formula  symmetry  functional  bulk modulus [GPa]  experimental value
ZrSn₃S₈  R-3m, No. 166  MACE-MPA-0 (machine-learned potential)  37  -
zinc-blende InAs  F-43m  GFN1-xTB (tight binding)  53  bulk modulus 57.9 GPa (zincblende)
InGa₂AlO₆  R3, No. 146  GGA-PBEsol  205  -
SnSi₂CGe₂  I-4m2, No. 119  PET-OMAD-S (machine-learned potential)  90  -
Sn₂S₃Se  R-3m, No. 166  GGA-PBE  35  -
Pd5Au3  I4/mmm  SevenNet-l3i5 (machine-learned potential)  157  -
CuSn₄  Ccce, No. 68  PET-OMat-S (machine-learned potential)  45  -
Bi₂PCl₂I  Pmn2₁, No. 31  LDA  24  -
HfTaTiVSi₈  Cm, No. 8  PET-MAD-S 1.6 (machine-learned potential)  139  -
GaAlAsSb  R3m, No. 160  PET-OMAD-S (machine-learned potential)  54  -
Cs₂LiGaH₄F₂  C2/m, No. 12  PET-MAD-S 1.6 (machine-learned potential)  21  -
Hg₄ZnSe₅  R3m, No. 160  Stillinger-Weber (force field)  55  -
InAlO3  R3c  SevenNet-0 (machine-learned potential)  161  -
Sn₄S₅Te₂Se  Cm, No. 8  MACE-MPA-0 (machine-learned potential)  32  -
Na3Y3Se5S  Cm  SevenNet-0 (machine-learned potential)  37  -
W₂Mo₃S₃Se₇  Cm, No. 8  PET-OMAD-S+D3(BJ) (machine-learned potential)  75  -
SrZrNb2O8  C2  MACE-MPA-0 (machine-learned potential)  121  -
Ta₈CoNi₃  P422, No. 89  EAM (force field)  164  -
Ga₃Al₃Sb₃Bi₂As  Cm, No. 8  PET-MAD-S 1.6 (machine-learned potential)  50  -
Y3HoN4  Pm-3m  GGA-PBEsol  169  -
YScInN₃  I4mm, No. 107  PET-MAD-S 1.6 (machine-learned potential)  176  -
Mg₂InSn  Cmmm, No. 65  GGA-PBE  43  -
scandium orthotantalate (ScTaO₄)  Pc, No. 7  MACE-MPA-0+D3(BJ) (machine-learned potential)  155  -
Cd₅S₄Te  R3m, No. 160  Stillinger-Weber (force field)  58  -